DFT results

Calculations on CoAl<sub>2</sub>O<sub>4</sub> (P3m1, no. 156) with r2SCAN+U yield an average Bader volume of Co of 10.3 Å^3, an average Bader volume of Al of 3.2 Å^3 and an average Bader volume of O of 12.5 Å^3.
Calculations on C<sub>4</sub>H<sub>16</sub>Cl<sub>6</sub>N<sub>2</sub>Ti (Pnnm, no. 58) with r2SCAN+rVV10 yield an energy separation between the two highest valence bands of 0.00 eV.